First-principles data

At the r2SCAN+U level, trigonal Fe2Ba3TeO9 (space group No. 164) shows an atomic volume of 13.3 Å³ per atom.

Measurements on Co2O3 (phase not stated) find a band gap of 1.8 eV (approximate value). According to PBE+U, Co2O3 (space group C2/m) has a calculated energy band gap of 0.00 eV.